DFT results

crystal & symmetry & system & functional & remark & result \\
\hline
elemental silicon (Si) & - & complex of the vacancy and an interstitial hydrogen atom (V$_{Si}$–H$_{i}$), charge +1, C3v symmetry, local vibrational mode: the 2nd highest of 2, a bend or wag of H across its bond to Si, 2-fold degenerate & RPBE at r2SCAN's lattice & - & vibrational wavenumber in the harmonic approximation using a cell with 64 sites and a single k point 597 cm-1 \\
quartz (silicon(IV) oxide) & P3$_{2}$21 & complex of carbon incorporated on the oxygen sublattice and an interstitial hydrogen atom (C$_{O}$–H$_{i}$), charge -1, C1 symmetry, local vibrational mode: the 2nd highest of 2, a bend or wag of H across its bond to C, in a phonon gap & PBEsol at r2SCAN's lattice & its lab check passed, but had no case like this & wave number within the harmonic approximation 894 cm-1 \\